First-principles data

DFT (LDA) run on WRh2Al (No. 123) finished: electronic DOS in a window of about ±0.4 eV centered on the Fermi energy = 0.378 states/eV per atom
DFT (r2SCAN) run on SrCuPtGe2 (No. 119), Bi substituting for Ge, 1 in every 10 substituted finished: electronic DOS in a window of about ±0.4 eV centered on the Fermi energy = 0.387 states/eV per atom
DFT (r2SCAN) run on V2Cr2GaSe8 (Imm2), (110) surface, 10.1 Å film finished: EA = 5.05 eV
DFT (r2SCAN) run on Ni2PtI9 (No. 143) finished: net magnetization = 0.26 μB/atom
hybrid DFT (HSE06) run on CrPt5(1 0 1) slab (No. 123), 10.6 Å thick layer finished: workfunction = 4.98 eV
DFT (PBEsol) run on Fe3RhPd2 (No. 65) finished: V/N = 13.1 A^3/atom
MVS run on TaCoNi (I4mm), (100) surface, 4.7 Å film (remark: doubtful) finished: net magnetization = 0.23 μB/atom
MACE-MPA-0 (machine-learned potential) run on CrMo2WPt4Pd4 (No. 25) finished: compression modulus = 232 GPa
r²SCAN+SOC run on A15 triniobium aluminide (No. 223), Sb substituting for Al, 1 in every 8 substituted finished: substitution energy = -0.35 eV
DFT (PBEsol) run on Hf3O (P6322) finished: electronic DOS in a window of about ±0.2 eV centered on the Fermi energy = 0.553 states/eV per atom
DFT (PBEsol) run on Y2Ni4GeAs3 (No. 115), neutral vacancy on the Ni sublattice (site 1 of 3), supercell size: 30 atoms, reference: pure elements finished: formation energy = 0.83 eV
HSE06+D3(BJ) run on IrNi3Se8 (No. 164), 2D form, 1L (remark: doubtful: it includes the strain energy of another functional's geometry) finished: formation enthalpy = -0.14 eV/atom
mTASK run on hafnium disulfide (HfS2) (No. 166), 2D form, thickness of 2 layers finished: EA = 4.59 eV
DFT (r2SCAN) run on Cs2TlSb (Imm2), (100) surface, 11.5 Å film finished: ionization potential (IP) = 2.11 eV
hybrid DFT (HSE06) run on Pb7F12Cl2 (No. 174), neutral vacancy on the Pb sublattice (next to 7 F), supercell size: 42 atoms, reference: pure elements (remark: doubtful: two programs disagree under PBEsol) finished: formation energy = 5.54 eV
DFT (r2SCAN) run on UPt(0 0 1) slab (No. 63), 7.9 Å thick layer (remark: doubtful) finished: workfunction = 3.63 eV
DFT (PBEsol) run on LaRu2SiAs(1 0 0) slab (No. 107), 8.4 Å thick layer finished: workfunction = 4.09 eV
DFT (r2SCAN) run on Pt3Au2Cu2 (No. 2) finished: V/N = 14.9 A^3/atom
PET-OMat-S (machine-learned potential) run on Mo2RuNi (No. 139) (remark: without LO-TO splitting) finished: maximum zone-center phonon frequency (no LO-TO splitting) = 238 cm-1
DFT (r2SCAN) run on TiMo6CrN8 (P-1), neutral C interstitial, 32-atom cell finished: maximum change in position of a host atom = 0.851 Å
PBEsol+DMFT run on Cu2SiSe4 (I-42m) finished: highest long-lived on-site d-electron moment in the paramagnetic (PM) phase = 0.023 μ_B, largest instantaneous d-electron local moment = 0.435 μ_B
BLYP run on Ba2CuF6 (No. 64), neutral vacancy on the Cu sublattice, supercell size: 36 atoms, reference: pure elements (remark: doubtful: it includes the strain energy of another functional's geometry) finished: formation energy = 3.72 eV
DFT (r2SCAN) run on Ir4Sb4SeS3 (R3) finished: directional harmonic mean hole mass ⟨1/m_h*⟩⁻¹ = 0.475 m0, energy of mixing ΔE_mix (reference states: IrSbSe and IrSbS, both in space group P213) = 8.743 meV per atom
N12 run on InAlAs2 (No. 38), Sb substituting for As (next to 1 As), 1 in every 18 substituted (remark: doubtful: it includes the strain energy of another functional's geometry) finished: substitution energy = 0.12 eV